DFT results

DFT (PBE) run on TaC (No. 139), B_C defect, -1.6% biaxial strain in the (001) plane, 1/16 doping finished: D(E) averaged from about 0.4 eV below to about 0.4 eV above EF = 0.315 states/eV per atom
rev-vdW-DF2 run on MoSeTe (No. 8), sheet, layer count 2 (remark: doubtful) finished: E_vac − E_CBM = 4.04 eV
DFT (PBE) run on Ge5Sn (No. 119), Sb_Sn defect, 1 out of 5 finished: lattice parameter along the a axis = 4.194 angstrom, c-axis lattice parameter = 17.85 angstrom, average nearest-neighbor distance at the 4-coordinate dopant site = 2.689 angstrom, volume change per atom = 1.018 %
PET-OMat-S+D3(BJ) (machine-learned potential) run on WSTe (No. 160), sheet, 1 ML finished: cleavage energy Ecl = 0.61 J/m^2
PBE+D3(BJ) run on WMoS2Te2 (P3m1), Cl substituting for S (site 4 of 4), 8.33% Cl (remark: doubtful) finished: cell spin magnetic moment = 0.476 μ_B, maximum local spin moment = 0.071 μ_B
DFT-LDA run on CoAl7 (No. 10), (110) slab, 9.6 Å thick film finished: E_vac − EF = 4.19 eV
LAK run on WMoO6 (Cmm2) finished: calculated band gap = 1.47 eV
DFT (PBEsol) run on HfNbZr2O8 (Fmm2), neutral Nb-on-Zr antisite, 24-atom cell, from the pure elements finished: formation enthalpy = 3.20 eV
DFT (PBEsol) run on WN (P63/mmc), neutral N interstitial, 32-atom cell finished: D(E) averaged from about 0.4 eV below to about 0.4 eV above EF = 0.337 states/eV per atom
WC run on Zn3AlGaO6 (No. 6) (remark: doubtful: it includes the strain energy of another functional's geometry) finished: heat of formation = -1.87 eV/atom
DFT (PBEsol) run on Si3CGe2 (No. 119), (100) slab, 9.1 Å thick film finished: E_vac − EF = 4.75 eV
PBE0 run on wurtzite MgO (No. 186), neutral V_O defect, calculated in a cell of 36 atoms finished: calculated maximum bandgap in the neighbourhood of the Fermi energy = 3.771 eV, calculated E_LUMO − E_HOMO = 3.771 eV [expt.: undoped MgO (magnesia, Fm-3m): band gap = 7.8 eV]